r²SCAN+rVV10 predicts that (Mg, Hf) co-doped layered hexagonal GaN with 16.7% Mg and 16.7% Hf on the cation sites, layers held flat (stress-free, one quasi-random Ga32Mg8Hf8N48 cell) (remark: not checked against measurements) has an energy relative to the wurtzite phase of 230.2 meV per formula unit.
r²SCAN+rVV10 gives the etch step (*N)2SiF2 + COF2(g) → (*N)SiF3 + *N(COF) (COF2 breaking the Si-N back bond; once the site has reacted with 1 HF) on a-Si$_{3}$N$_{4}$ (4.3 F nm⁻², 4.3 NH nm⁻²) (at the Si that starts bonded to F at 1.58, F at 1.58, N at 1.72 and N at 1.74 Å, whose 1.72 Å bond breaks, 1.16 nm² cell) (remark: one patch of a glass that a learned potential made; one site of one small amorphous model; the surface is metastable, as it has a lower form) a zero-point correction to the activation barrier (from the adsorbed state) of -0.01 eV, a zero-point correction to the transition-state energy (relative to the separated reactants) of 0.02 eV and a zero-point correction to the adsorption energy before reaction of 0.03 eV.
ωB97M-V/C-PCM//B3LYP-D4 gives the aqueous InCl$_{2}$(H$_{2}$O)-PH$_{2}$ + H$_{3}$PO$_{4}$ reaction (In–P cleavage, InP cluster model) (3 further explicit waters, etchant at 1 mol/L, a path on which the metal first binds the new group) (remark: this method missed its lab check; includes the metal's uptake of water; the metal may hold too few waters) a Gibbs energy of the product complex relative to the separated reactants (25 °C) of -25.4 kJ/mol.
r²SCAN+rVV10 gives Sn:ZrO$_{2}$, tetragonal P42/nmc, 3.12% cation-site substitution with 1.56% O-site vacancies that are not charge-compensated (stress-free, one quasi-random Zr31SnO63 cell) (remark: not checked against measurements) a shortest edge of the pseudocubic cell of 5.084 Å, a middle edge of the pseudocubic cell of 5.084 Å and a longest edge of the pseudocubic cell of 5.207 Å.
LAK on r²SCAN geometries gives an O atom (neighbours In at 2.07 Å (which has 5 O), In at 2.08 Å (4 O), In at 2.19 Å (6 O); 2.3 Å from the defect) at an O vacancy holding one H (charge +1; as H on metal; the missing O was bonded to 2 In and 1 Ga; nearest metals Ga at 1.8 Å, In at 2.2 Å, In at 2.4 Å, Ga at 3.4 Å and Zn at 3.5 Å) in amorphous In-Ga-Zn oxide (In:Ga:Zn = 3:1:2) (remark: such values missed their lab check; a learned potential made the glass) a quadrupole coupling C_Q of ¹⁷O of 4.61 MHz and a field-gradient asymmetry η of 0.31.
ωB97M-V/SMD//B3LYP-D4 with 12 explicit outer waters plus a DLPNO-CCSD(T) correction found without them predicts that the displacement of 3 H$_{2}$O from aqueous [Bi(H$_{2}$O)$_{8}$]³⁺ by one HO$_{2}$⁻ anion to form [Bi(H$_{2}$O$_{2}$)(OH)(H$_{2}$O)$_{4}$]²⁺ (ligand, in any protonation state: peroxide) (remark: the same calculation in ωB97M-V/SMD missed its lab check; the method's mean absolute error on like measurements is 2.3 log units) has a log10 of the binding constant at 25 °C of 9.4.
r²SCAN+rVV10 gives MoOCl4 adsorbed on bare Co(0001) (coverage 1.19 per nm², reacted: split into MoOCl2 (on Co) and 2 × Cl (on Co), 2 Mo-Cl bonds opened) (remark: this method missed its lab check; other products may be lower) a reactive adsorption energy from the gas (negative if exothermic) of -4.87 eV.
rev-vdW-DF2 predicts that the band of the umbrella of CH3 bonded to N (mixed with the antisymmetric deformation of CH3 bonded to N; 2 modes per cell) at the reacting site after the step SiMe3(NMe2) → SiMe3* + NMe2* on bare monoclinic HfO2(-111) (1.3 nm² cell) (remark: not checked against measurements; the product may have lower forms) has an infrared intensity (per cell, field normal to the surface) of 1.5 km/mol.
transition-state theory on ωB97M(2)//PBE0-D3(BJ) gives the gas-phase reaction ZnMe(NHEt) → ZnMe(NH2) + C2H4 (remark: not checked against measurements) a log10 of the high-pressure rate constant in s⁻¹ (200 °C) of -16.6, a log10 of the high-pressure rate constant in s⁻¹ (300 °C) of -11.3 and a log10 of the high-pressure rate constant in s⁻¹ (400 °C) of -7.6.
rev-vdW-DF2 with HSE06 band edges gives an interstitial Ru atom (Ru$_{i}$) in bixbyite In$_{2}$O$_{3}$ in Ia$\bar{3}$ (with the pure elements as reservoirs) (remark: a lower state may be missing; an unsure finite-size correction; not checked against measurements) a formation energy with Fermi level in mid gap of 1.43 eV and a most stable charge with Fermi level in mid gap of 3 e.
ωB97M-V/SMD//B3LYP-D4 gives the aqueous transformation of the reactants HF and Y(OH)$_{2}$(OYF(OH)(H$_{2}$O))(H$_{2}$O) into the products YF$_{2}$(OH)(H$_{2}$O) and Y(OH)$_{3}$(H$_{2}$O) (undissociated molecules at 1 mol/L in pure water, no explicit solvent) (remark: checked against only a few measurements; the continuum hydrates HF too weakly) a Gibbs energy of reaction at 25 °C of -32.6 kJ/mol and an electronic energy of reaction of -14.5 kJ/mol.
rev-vdW-DF2 predicts that an adlayer of Cp on Cu(111) (0.9 nm² cell) has a work function (4.4 per nm²) of 4.50 eV and a mean Bader charge per adsorbate (4.4 per nm²) of -0.35 e.